Computed values

1. HfZrO4 (space group Pc, #7), Ta incorporated on the Hf sublattice adjacent to Ga incorporated on the Hf sublattice, polar orthorhombic phase, Hf and Zr in alternate (001) planes, charge +1, spin 1/2, about C1 symmetry, nucleus: O with 1 Ga at 2.02 Å, 1 Zr at 2.35 Å and 1 Hf at 2.37 Å, with the most spin: r2SCAN on HSE06 geometries (remark: a lower, rearranged state exists; in a test radical the isotropic part was over 25% off the all-electron value) isotropic ¹⁷O hyperfine coupling a -89.4 MHz, axial ¹⁷O hyperfine coupling b (A∥ = a + 2b) -109 MHz